AFQMC on cohesion (with the RPA's size correction) gives trigonal Cu$_2$MgS$_2$ [P$\bar{3}$m1, trigonal] an atomisation energy per atom calculated with AFQMC of 3.71 eV atom⁻¹ and a correlation fraction of the cohesive energy (E$_{coh}$^corr/E$_{coh}$) of 45 %.
AFQMC on cohesion (with the RPA's size correction) gives Be4SiN4 [Pmm2] an atomisation energy per atom calculated with AFQMC of 5.50 eV atom⁻¹ and a correlation fraction of the cohesive energy (E$_{coh}$^corr/E$_{coh}$) of 32 %.
AFQMC on cohesion (with the RPA's size correction) gives cubic cadmium selenide [F$\bar{4}$3m, cubic] an atomisation energy per atom calculated with AFQMC of 2.59 eV atom⁻¹ and a correlation fraction of the cohesive energy (E$_{coh}$^corr/E$_{coh}$) of 39 %. Experimentally, CdSe (P63mc) has a cohesive energy of 108.8 kcal/mol (atomization energy per formula unit).
AFQMC on cohesion (with the RPA's size correction) gives orthorhombic BeCN$_2$ [Cmc2$_1$, orthorhombic] an atomisation energy per atom calculated with AFQMC of 5.75 eV atom⁻¹ and a correlation fraction of the cohesive energy (E$_{coh}$^corr/E$_{coh}$) of 36 %.
AFQMC on cohesion (with the RPA's size correction) predicts that tetragonal CsAgC$_2$ [P4/mmm, tetragonal] has an atomisation energy per atom calculated with AFQMC of 4.36 eV atom⁻¹ and a correlation fraction of the cohesive energy (E$_{coh}$^corr/E$_{coh}$) of 37 %.
AFQMC on cohesion (with the RPA's size correction) gives beta-boron trioxide [Cmc2$_1$, orthorhombic] an atomisation energy per atom calculated with AFQMC of 6.65 eV atom⁻¹ and a correlation fraction of the cohesive energy (E$_{coh}$^corr/E$_{coh}$) of 27 %. As measured, B2O3 (phase not stated) has a cohesive energy of 3145.7 kJ/mol, or 6.5206 eV per atom (298 K, enthalpy of atomisation at 298.15 K).
AFQMC on cohesion (with the RPA's size correction) predicts that Sr3CaO4 [Cmmm] has an atomisation energy per atom calculated with AFQMC of 5.27 eV atom⁻¹ and a correlation fraction of the cohesive energy (E$_{coh}$^corr/E$_{coh}$) of 36 %.
AFQMC on cohesion (with the RPA's size correction) predicts that rhombohedral KTlO$_2$ [R$\bar{3}$m, rhombohedral] has an atomisation energy per atom calculated with AFQMC of 3.38 eV atom⁻¹ and a correlation fraction of the cohesive energy (E$_{coh}$^corr/E$_{coh}$) of 60 %.
AFQMC on cohesion (with the RPA's size correction) gives rhombohedral Be$_2$NF [R$\bar{3}$m, rhombohedral] an atomisation energy per atom calculated with AFQMC of 5.22 eV atom⁻¹ and a correlation fraction of the cohesive energy (E$_{coh}$^corr/E$_{coh}$) of 26 %.
AFQMC on cohesion (with the RPA's size correction) predicts that trigonal CaBe$_2$As$_2$ [P$\bar{3}$m1, trigonal] has an atomisation energy per atom calculated with AFQMC of 3.70 eV atom⁻¹ and a correlation fraction of the cohesive energy (E$_{coh}$^corr/E$_{coh}$) of 37 %.
AFQMC on cohesion (with the RPA's size correction) predicts that rhombohedral LiHF$_2$ (lithium bifluoride) [R$\bar{3}$m, rhombohedral] has an atomisation energy per atom calculated with AFQMC of 3.91 eV atom⁻¹ and a correlation fraction of the cohesive energy (E$_{coh}$^corr/E$_{coh}$) of 29 %.
AFQMC on cohesion (with the RPA's size correction) gives β-tellurium trioxide an atomisation energy per atom calculated with AFQMC of 3.55 eV atom⁻¹ and a correlation fraction of the cohesive energy (E$_{coh}$^corr/E$_{coh}$) of 70 %.
AFQMC on cohesion (with the RPA's size correction) gives monoclinic Ba$_2$Ca(BO$_3$)$_2$ [C2/m, monoclinic] an atomisation energy per atom calculated with AFQMC of 6.26 eV atom⁻¹ and a correlation fraction of the cohesive energy (E$_{coh}$^corr/E$_{coh}$) of 29 %.
AFQMC on cohesion (with the RPA's size correction) gives tetragonal ZnBeS$_2$ [I$\bar{4}$2d, tetragonal] an atomisation energy per atom calculated with AFQMC of 3.88 eV atom⁻¹ and a correlation fraction of the cohesive energy (E$_{coh}$^corr/E$_{coh}$) of 32 %.
AFQMC on cohesion (with the RPA's size correction) predicts that trigonal BaAg$_2$S$_2$ [P$\bar{3}$m1, trigonal] has an atomisation energy per atom calculated with AFQMC of 3.73 eV atom⁻¹ and a correlation fraction of the cohesive energy (E$_{coh}$^corr/E$_{coh}$) of 41 %.
AFQMC on cohesion (with the RPA's size correction) gives NaLiZnO2 [P3m1] an atomisation energy per atom calculated with AFQMC of 3.71 eV atom⁻¹ and a correlation fraction of the cohesive energy (E$_{coh}$^corr/E$_{coh}$) of 40 %.
AFQMC on cohesion (with the RPA's size correction) predicts that orthorhombic InBr (indium(I) bromide) [Cmcm, orthorhombic] has an atomisation energy per atom calculated with AFQMC of 2.82 eV atom⁻¹ and a correlation fraction of the cohesive energy (E$_{coh}$^corr/E$_{coh}$) of 47 %.
AFQMC on cohesion (with the RPA's size correction) predicts that zinc-blende copper(I) chloride has an atomisation energy per atom calculated with AFQMC of 3.15 eV atom⁻¹ and a correlation fraction of the cohesive energy (E$_{coh}$^corr/E$_{coh}$) of 41 %. When CuCl (F-43m) is measured, the cohesive energy is 3.16 eV per atom (heats of formation).